Calculated properties

PBEsol predicts that Ge1 Hg1 Se1 (Pmn2₁) (+2.4% isotropic strain within the (001) plane) has a calculated VBM–CBM gap of 0.00 eV.